First-principles data

We ran HSE06, of the electrons alone, at long wavelengths on bismuth triborate [Pca2$_{1}$] and found that its index of refraction (n) is 1.994 and its Δn is 0.051. Experiment gives BiB3O6 (C2) a refractive index of 1.7585 (single crystal, least principal value). When AgCd [Pnma] is calculated with r2SCAN, the crystallographic density D$_{x}$ is 9.76 g/cm3, the formation energy with respect to competing phases is 5 meV/atom, the cohesive energy (E$_{coh}$) is 2.03 eV atom⁻¹ and the electronic density of states at the Fermi level N(E$_{F}$) is 0.29 per eV per atom. When KNbB$_{2}$O$_{6}$ [Cc] is calculated with r2SCAN, of the electrons alone, at long wavelengths, the Δn is 0.092 and the index of refraction (n) is 1.806. When WSi2P4 [P63/mmc] is calculated with r2SCAN, the ε$_{elec}$ from r2SCAN is 13.63. We ran r2SCAN on CsAgSnF$_{6}$ [P312] and found that its enthalpy of formation is -2.52 eV atom⁻¹. When YbGa4 [I4/mmm] is calculated with r2SCAN, the crystallographic density D$_{x}$ is 7.75 g/cm3, the formation energy with respect to competing phases is -5 meV/atom, the cohesive energy (E$_{coh}$) is 3.10 eV atom⁻¹ and the electronic density of states at the Fermi level N(E$_{F}$) is 0.26 per eV per atom. We ran G0W0 from r2SCAN on Nb$_{3}$TeI$_{7}$ [P3m1] (gap: G0W0, wavelength: 1064, thickness: 500) and found that its theoretical G0W0 band gap used for the scissor correction of the spectrum is 1.08 eV. When K$_{2}$MgPdF$_{6}$ [C2/m] (spin-unpolarized) is calculated with rev-vdW-DF2, the theoretical E$_{g}$ (direct) is 1.88 eV. When NbZnAl2 [I-4m2] is calculated with r2SCAN, the enthalpy of formation is -0.31 eV atom⁻¹. We ran HSE06 on LiGeBr$_{3}$ [R3c] and found that its theoretical E$_{g}$ (direct) is 3.58 eV. When Ge3As2S3 [Pmn21] is calculated with r2SCAN+rVV10 (remark: or more), the hole effective mass in the heaviest direction is 50 m_0. When BaAcNi$_{3}$As$_{3}$O [P4/nmm] is calculated with r2SCAN, the theoretical bandgap energy is 0.00 eV.